Calculated properties

* CoZnO2 (Cm, No. 8): DFT-PBE (remark: doubtful) average DOS within approximately ±0.4 eV of the Fermi level 0.141 states/eV per atom
* Li3Ni3TeO8 (R-3m), -2.4% biaxial strain in the (0001) plane: DFT-PBE average DOS within approximately ±0.4 eV of the Fermi level 0.225 states/eV per atom, spin polarisation of the electronic states near the Fermi level 88.02 %, highest spin magnetic moment among all atomic sites 1.314 μ_B
* CrNbN2 (P-6m2), spins alternating (10-10) planes: DFT-PBEsol average DOS within approximately ±0.4 eV of the Fermi level 0.564 states/eV per atom, highest spin magnetic moment among all atomic sites 0.828 μ_B, energy referenced to the state obtained from a ferromagnetic (FM) initial guess -8.25 meV per Cr atom
* Pd4S5F3 (Imm2), at 6 GPa: DFT-PBE average DOS within approximately ±0.4 eV of the Fermi level 0.629 states/eV per atom
* HfTiCu2Ge2 (Cmmm, No. 65): DFT (r2SCAN) average DOS within approximately ±0.4 eV of the Fermi level 0.340 states/eV per atom
* Ta3AlC2 (P6_3/mmc, No. 194): DFT-PBEsol average DOS within approximately ±0.4 eV of the Fermi level 0.193 states/eV per atom
* InSb (Pmmn): DFT-PBE average DOS within approximately ±0.4 eV of the Fermi level 0.440 states/eV per atom
* Ru3Ni5Ge2Si2 (P3m1, No. 156): DFT-PBEsol average DOS within approximately ±0.4 eV of the Fermi level 0.627 states/eV per atom
* Hf2ZrTaO8 (C222, No. 21): DFT-PBE (remark: doubtful) average DOS within approximately ±0.4 eV of the Fermi level 0.283 states/eV per atom
* ScB2N3 (P-3m1, No. 164), on the lattice of AlB2N3: rev-vdW-DF2 (remark: doubtful) average DOS within approximately ±0.4 eV of the Fermi level 0.316 states/eV per atom
* Mo3ReS5Se3 (P3m1, No. 156), +1.2% uniaxial strain along [11-20]: r2SCAN+D3(BJ) average DOS within approximately ±0.4 eV of the Fermi level 0.291 states/eV per atom, strain energy 1.227 meV atom⁻¹, uniaxial normal stress (compression negative) 1.695 GPa
* Ti5Ge3 (P6_3/mcm, No. 193): DFT (LDA) average DOS within approximately ±0.4 eV of the Fermi level 0.741 states/eV per atom
* Pt2SSe3 (P-3m1, No. 164), P-3m1 order with 25% unlike pairs: DFT-PBE average DOS within approximately ±0.4 eV of the Fermi level 0.232 states/eV per atom
* Hf3VO8 (Pmmm): rSCAN (remark: doubtful) average DOS within approximately ±0.4 eV of the Fermi level 0.133 states/eV per atom, spin polarisation of the electronic states near the Fermi level 98.98 %
* CoPt2Ni (Cmmm, No. 65), -0.75% biaxial strain in the (100) plane: DFT-PBEsol (remark: not the ground state) average DOS within approximately ±0.4 eV of the Fermi level 1.541 states/eV per atom, highest spin magnetic moment among all atomic sites 1.798 μ_B, strain energy 2.021 meV atom⁻¹, mean in-plane normal stress in the tension-positive convention -3.281 GPa
* Ta3Nb3C2N4 (Cm, No. 8), +2% biaxial strain in the (001) plane: rev-vdW-DF2 average DOS within approximately ±0.4 eV of the Fermi level 0.341 states/eV per atom
* Nb3AsP2 (Cm, No. 8), +1.5% biaxial strain in the (001) plane: DFT-PBE average DOS within approximately ±0.4 eV of the Fermi level 0.298 states/eV per atom, strain energy 6.542 meV atom⁻¹, mean in-plane normal stress in the tension-positive convention 4.350 GPa
* Sr3Nb2S7 (C2/m), at 1 GPa: r2SCAN+rVV10 (remark: doubtful) average DOS within approximately ±0.4 eV of the Fermi level 0.260 states/eV per atom
* ZnAl2P2I2 (R3m, No. 160), at 3 GPa: DFT (LDA) average DOS within approximately ±0.4 eV of the Fermi level 0.311 states/eV per atom
* Pt4SSe4Te3 (Cm, No. 8), +3.6% biaxial strain in the (001) plane, other dimensions held: r2SCAN+D3(BJ) (remark: doubtful) average DOS within approximately ±0.4 eV of the Fermi level 0.245 states/eV per atom
* NbMo3N4 (C2/m, No. 12), -1% biaxial strain in the (010) plane: DFT-PBE average DOS within approximately ±0.4 eV of the Fermi level 0.445 states/eV per atom, strain energy 4.387 meV atom⁻¹, mean in-plane normal stress in the tension-positive convention -6.914 GPa
* NbMo3S4Se4 (P3m1): PBE+D3(BJ) average DOS within approximately ±0.4 eV of the Fermi level 0.214 states/eV per atom
* SnSi9C2 (Cm), -2% uniaxial strain along [010]: DFT (LDA) average DOS within approximately ±0.4 eV of the Fermi level 0.149 states/eV per atom, uniaxial normal stress (compression negative) -2.613 GPa
* Zr3WGe3Si5 (P2, No. 3): DFT (r2SCAN) average DOS within approximately ±0.4 eV of the Fermi level 0.263 states/eV per atom